First-principles data

Q: What does r²SCAN+rVV10 give for the reaction Si-N + H2 → Si-H + H-N of one molecule with one Si-N bond in Si₂N₂O in the amorphous state (one representative bond, length 1.73 Å, reacting Si center with 1 O and 3 N neighbors, departing N with 3 Si at 86° and 119° relative to the bond) (remark: not checked against measurements; a learned potential made the glass)?
A: The energy of the pre-reaction complex relative to the gas-phase molecule and the bare glass is 0.90 eV.

Task: estimate the r²SCAN+rVV10 result for the reaction Si-CH3 + HF → Si-F + CH4 of one molecule with one Si-CH3 bond in Si₄₀C₄₄H₆₀ model of a-SiC:H at 42 at% H (at one 1.88 Å bond picked for a low transition state, with the attacked Si bonded to 2 C and 2 Si, and the leaving C to 3 H and 1 Si at angles of 108°, 109° and 114° to the bond) (remark: not checked against measurements; the glass is a bond-switching model).
Answer: energy of the pre-reaction complex relative to the gas-phase molecule and the bare glass -0.23 eV

Task: estimate the PBE0-D3(BJ) on r²SCAN+rVV10 geometries result for the reaction Si-CH3 + H2 → Si-H + CH4 of one molecule with one Si-CH3 bond in organosilicate glass (SiCOH) with CH3/Si = 1 (Si₂₂C₂₂O₃₃H₆₆ model) (for one representative 1.84 Å Si–C bond, attacked Si coordinated by 3 O and 1 C, leaving C by 3 H and 1 Si, at 110°, 111° and 113° to the breaking bond) (remark: not checked against measurements; the glass is a bond-switching model).
Answer: energy of the pre-reaction complex relative to the gas-phase molecule and the bare glass -0.03 eV

Q: What does r²SCAN+rVV10 give for the reaction Si-N + CH3OH → Si-OCH3 + H-N of one molecule with one Si-N bond in amorphous hydrogenated silicon nitride (SiN:H) with 20 atomic percent hydrogen (simulation cell Si₄₄N₆₂H₂₆) (for one representative 1.76 Å Si–N bond, attacked Si coordinated by 4 N, leaving N by 3 Si, at 120° and 122° to the breaking bond) (remark: not checked against measurements; the glass is a bond-switching model; other bonds change too; includes a lasting rearrangement of the glass)?
A: The energy of the pre-reaction complex relative to the gas-phase molecule and the bare glass is 0.57 eV.

Task: estimate the r²SCAN+rVV10 result for the reaction Si-O + H2O → Si-OH + H-O of one molecule with one Si-O bond in a-SiO₂ after densification (attack at the Si of one SiO4 unit, 1.63 Å bond taken as typical, leaving O shared by 2 Si with a bridging angle of 131°) (remark: not checked against measurements; the glass is a bond-switching model; other bonds change too).
Answer: energy of the pre-reaction complex relative to the gas-phase molecule and the bare glass -0.18 eV

Q: What does r²SCAN+rVV10 give for the reaction B-N + H2O → B-OH + H-N of one molecule with one B-N bond in amorphous SiBCN with 8 at.% H (Si₂₈B₂₄N₅₄C₈H₁₀ model) (for one representative 1.43 Å B–N bond, attacked B coordinated by 3 N, leaving N by 3 B, at 111° and 123° to the breaking bond) (remark: not checked against measurements; the glass is a bond-switching model; this glass's gap and easiest reactions may be those of defects)?
A: The energy of the pre-reaction complex relative to the gas-phase molecule and the bare glass is -0.73 eV.

Task: estimate the r²SCAN+rVV10 result for the reaction Si-F + HCl → Si-Cl + HF of one molecule with one Si-F bond in FSG (SiOF) with 7 at.% F (modeled as Si₃₆F₈O₆₈) (cleavage of one 1.58 Å bond chosen for a low-lying product, between an attacked Si bonded to 1 F and 3 O and a leaving F bonded to 1 Si) (remark: not checked against measurements; the glass is a bond-switching model).
Answer: energy of the pre-reaction complex relative to the gas-phase molecule and the bare glass -0.39 eV

Q: What does rev-vdW-DF2 on r²SCAN+rVV10 geometries give for the reaction Si-O + HCl → Si-Cl + H-O of one molecule with one Si-O bond in organosilicate glass (SiCOH) with CH3/Si = 2/3 (Si₂₇C₁₈O₄₅H₅₄ model) (attack at the Si of one SiO4 unit, 1.62 Å bond taken as typical, leaving O shared by 2 Si with a bridging angle of 145°) (remark: not checked against measurements; the glass is a bond-switching model)?
A: The energy of the pre-reaction complex relative to the gas-phase molecule and the bare glass is -0.35 eV.

Task: estimate the rev-vdW-DF2 on r²SCAN+rVV10 geometries result for the reaction Si-CH3 + CH3OH → Si-OCH3 + CH4 of one molecule with one Si-CH3 bond in amorphous hydrogenated silicon carbonitride (a-SiCN:H) containing 39 at.% hydrogen (Si₃₆N₂₂C₂₈H₅₄ model) (one site picked for a low-lying TS, d(Si–C) = 1.87 Å, attacked Si bound to 2 N + 2 C, leaving C to 3 H + 1 Si, ∠Si–C–X = 109°, 110°, 114°) (remark: not checked against measurements; the glass is a bond-switching model).
Answer: energy of the pre-reaction complex relative to the gas-phase molecule and the bare glass -0.33 eV

Q: What does PBE0-D3(BJ) on r²SCAN+rVV10 geometries give for the reaction Si-O + HF → Si-F + H-O of one molecule with one Si-O bond in organosilicate glass (SiCOH) with CH2 as a quarter of its bridges (modelled as Si32C16O48H32) (at one 1.63 Å bond picked as typical, with the attacked Si bonded to 4 O, and the leaving O to 2 Si at an angle of 144° to the bond) (remark: not checked against measurements; the glass is a bond-switching model)?
A: The energy of the pre-reaction complex relative to the gas-phase molecule and the bare glass is -0.45 eV.

Q: What does PBE0-D3(BJ) on r²SCAN+rVV10 geometries give for the reaction Si-Si + H2 → Si-H + H-Si of one molecule with one Si-Si bond in hydrogenated amorphous silicon, with 10% H (modelled as H12Si108) (at one 2.36 Å bond picked as typical, with the attacked Si bonded to 4 Si, and the leaving Si to 4 Si at angles of 88°, 102° and 111° to the bond) (remark: not checked against measurements; a learned potential made the glass; some cells of the glass have a lower form)?
A: The energy of the pre-reaction complex relative to the gas-phase molecule and the bare glass is 0.28 eV.

Task: estimate the rev-vdW-DF2 on r²SCAN+rVV10 geometries result for the reaction Si-O + H2O → Si-OH + H-O of one molecule with one Si-O bond in phosphosilicate glass with one P to eight Si (modelled as Si32P4O74) (at one 1.65 Å bond picked for a low product, with the attacked Si bonded to 4 O, and the leaving O to 1 P and 1 Si at an angle of 130° to the bond) (remark: not checked against measurements; the glass is a bond-switching model).
Answer: energy of the pre-reaction complex relative to the gas-phase molecule and the bare glass -0.21 eV

Q: What does PBE0-D3(BJ) on r²SCAN+rVV10 geometries give for the reaction Si-O + H2 → Si-H + H-O of one molecule with one Si-O bond in amorphous SiO₂ containing one OH for every six silicon atoms (simulated as Si₃₆O₇₅H₆) (attack at the Si of one SiO4 unit, 1.61 Å bond taken as typical, leaving O shared by 2 Si with a bridging angle of 157°) (remark: not checked against measurements; the glass is a bond-switching model)?
A: The energy of the pre-reaction complex relative to the gas-phase molecule and the bare glass is 0.35 eV.

Task: estimate the r²SCAN+rVV10 result for the reaction Si-O + H2 → Si-H + H-O of one molecule with one Si-O bond in amorphous SiOCN with 11 at.% H (Si₄₀O₄₀N₁₈C₁₀H₁₄ model) (at one 1.66 Å bond picked for a low product, with the attacked Si bonded to 2 O, 1 N and 1 C, and the leaving O to 2 Si at an angle of 172° to the bond) (remark: not checked against measurements; the glass is a bond-switching model).
Answer: energy of the pre-reaction complex relative to the gas-phase molecule and the bare glass 0.03 eV

Q: What does PBE0-D3(BJ) on r²SCAN+rVV10 geometries give for the reaction Si-Si + HF → Si-F + H-Si of one molecule with one Si-Si bond in Si₄₀O₇₀ model of amorphous SiOₓ with x = 1.75 (at one 2.35 Å bond picked for a low product, with the attacked Si bonded to 3 O and 1 Si, and the leaving Si to 3 O and 1 Si at angles of 106°, 111° and 113° to the bond) (remark: not checked against measurements; the glass is a bond-switching model)?
A: The energy of the pre-reaction complex relative to the gas-phase molecule and the bare glass is -0.40 eV.

Task: estimate the r²SCAN on r²SCAN+rVV10 geometries result for the reaction Mg-O + H2O → Mg-OH + H-O of one molecule with one Mg-O bond in CaMgSi₂O₆ in the amorphous state (at one 1.91 Å bond picked as typical, with the attacked Mg bonded to 4 O, and the leaving O to 1 Si, 1 Mg and 1 Ca at angles of 98° and 142° to the bond) (remark: not checked against measurements; a learned potential made the glass; other bonds change too; the search is unsure in glasses with a metal).
Answer: energy of the pre-reaction complex relative to the gas-phase molecule and the bare glass 0.19 eV

Q: What does PBE0-D3(BJ) on r²SCAN+rVV10 geometries give for the reaction Hf-O + H2O → Hf-OH + H-O of one molecule with one Hf-O bond in HfAl₂O₅ in the amorphous state (for a single typical 2 Å bond, target Hf 7-fold coordinated by O, leaving O attached to 1 Al and 2 Hf at 103° and 121° to the bond) (remark: not checked against measurements; a learned potential made the glass; the search is unsure in glasses with a metal)?
A: The energy of the pre-reaction complex relative to the gas-phase molecule and the bare glass is 0.16 eV.

Q: What does r²SCAN+rVV10 give for the reaction Si-O + HF → Si-F + H-O of one molecule with one Si-O bond in Si₄₄O₆₆ model of amorphous SiOₓ with x = 1.5 (single typical bond, r = 1.63 Å, nearest neighbors 3 O + 1 Si for the attacked Si and 2 Si for the leaving O, θ(Si–O–Si) = 137°) (remark: not checked against measurements; the glass is a bond-switching model)?
A: The energy of the pre-reaction complex relative to the gas-phase molecule and the bare glass is -0.57 eV.

Q: What does PBE0-D3(BJ) on r²SCAN+rVV10 geometries give for the reaction Si-O + HF → Si-F + H-O of one molecule with one Si-O bond in borophosphosilicate glass (BPSG) with 3 B and 2 P atoms per 14 Si atoms (Si₂₈B₆P₄O₇₅ cell) (attack at the Si of one SiO4 unit, 1.61 Å bond taken as typical, leaving O shared by 2 Si with a bridging angle of 137°) (remark: not checked against measurements; the glass is a bond-switching model)?
A: The energy of the pre-reaction complex relative to the gas-phase molecule and the bare glass is -0.17 eV.

Task: estimate the PBE0-D3(BJ) on r²SCAN+rVV10 geometries result for the reaction Ti-O + H2 → Ti-H + H-O of one molecule with one Ti-O bond in TiO₂ in the amorphous state (one site chosen for a low-lying TS, d(Ti–O) = 1.83 Å, ∠Ti–O–Ti = 146°, 6 O on the attacked Ti, 2 Ti on the leaving O) (remark: not checked against measurements; a learned potential made the glass; the search is unsure in glasses with a metal).
Answer: energy of the pre-reaction complex relative to the gas-phase molecule and the bare glass 0.24 eV